Calculated properties

Sn2PbSi (space group R3m), +2% uniaxial strain along [0001], other dimensions held by r²SCAN => mean distance to the nearest neighbour 2.707 Å, shortest distance from Pb to its first shell of neighbours 2.755 Å, longest distance from Pb to its first shell of neighbours 2.962 Å
Ti₂Sn₂S₅Se₃ (space group Pm, monoclinic), -0.8% strain applied along the [100] axis by r2SCAN+D3(BJ) => energy relative to the unstrained cell 0.412 meV/atom, uniaxial stress, positive in tension -0.790 GPa
Ga4Sb3P (space group P-43m) by SevenNet-0 (machine-learned potential) => Vickers hardness (empirical estimate) 2.415 GPa, longitudinal speed of sound in a polycrystal 3.604 km/s, transverse speed of sound in a polycrystal 1.769 km/s, elastic Debye temperature 196.1 K
ScMo₂Cr (space group P2/m, monoclinic) by rSCAN => density of states within about 0.2 eV of the Fermi level 0.964 states/eV per atom, mean Fermi velocity 3.739 10⁵ m/s
Hf₂VRh (space group P4/mmm, tetragonal) by MACE-MPA-0 (machine-learned potential) => lowest optical phonon at the zone centre (negative if imaginary) 75.71 cm⁻¹
RhPtAl₂ (space group P4/mmm, tetragonal) by MACE-MPA-0 (machine-learned potential) => lowest optical phonon at the zone centre (negative if imaginary) 78.51 cm⁻¹
TiIr₂Al (space group P4/mmm, tetragonal) by r²SCAN => theoretical band gap 0.00 eV
InGa₃Al₂P₂As₄ (space group P1, triclinic), +2% strain applied along the [100] axis by GGA-PBEsol => theoretical smallest direct gap 0.894 eV
Na₅LiSe₆ (space group Amm2, orthorhombic) by PET-OMat-S (machine-learned potential) (remark: doubtful; without LO-TO splitting) => highest zone-center phonon 226 cm⁻¹
HfTaSSe₃ (space group P3m1, trigonal) by PBE+D3(BJ) => elastic constant C33 54.43 GPa, elastic constant C44 18.24 GPa, Poisson's ratio (Hill average) 0.203
W₂Mo₂BP (space group P2₁, monoclinic), +1% strain applied along the [100] axis by PET-MAD-S 1.6 (machine-learned potential) => energy relative to the unstrained cell 1.619 meV/atom, uniaxial stress, positive in tension 3.615 GPa
Zn2SbBr (space group R-3m) by r²SCAN => theoretical band gap 0.00 eV